Simulation summary

With PET-OMat-S (machine-learned potential), we obtain for La<sub>4</sub>Ag<sub>2</sub>MgGa (R-3m, No. 166) a volume per atom of 28.7 Å³/atom.